LAK run on ZnPb4 (No. 68) (remark: doubtful: it includes the strain energy of another functional's geometry) finished: ΔHf = 0.15 eV per atom
PBE+D3(BJ) run on NbSSe, ultrathin sheet finished: density of states N(E) averaged over approximately EF ± 0.2 eV = 0.904 states/eV per atom